First-principles data

Crystal; Space group; Theory; Result
Cs2Ca2H2Cl3F; Fmmm; HSE; "cell parameter a 9.227 Å; lattice constant b 10.11 Å; c 11.06 Å; D_calc 3.047 g cm⁻³; average nearest-neighbor distance ⟨dNN⟩ 2.665 Å"
Ga2CrTeO8; Cmmm; r²SCAN; "cell parameter a 6.284 Å; lattice constant b 6.525 Å; c 5.989 Å; D_calc 6.047 g cm⁻³; average nearest-neighbor distance ⟨dNN⟩ 1.910 Å; d_min(Ga–first shell) 1.945 Å"